First-principles data

When the recoil ejection of MoF from the surface of monolayer of MoS2 with S replaced by F at 2.9 per nm² (outward-normal kick to the whole MoF group incl. shared ligands, 5 Mo-S and 1 F-Mo bonds to the surface, Mo 1.53 Å below the highest atom, 1.40 nm² cell, 0 K, one trajectory, 14.24 eV recoil) is calculated with r²SCAN molecular dynamics, the rise of the MoF (at 117.69 fs) is 3.55 Å, the rise of the MoF (at 142.1 fs) is 4.06 Å, the rise of the MoF (at 168.25 fs) is 4.51 Å, the rise of the MoF (at 204.14 fs) is 5.01 Å and the rise of the MoF (at 249.91 fs) is 5.52 Å.